First-principles data

ScInS₃ (space group P6₃/mmc, no. 194) by DFT-LDA -> volume 22.1 Å³ per atom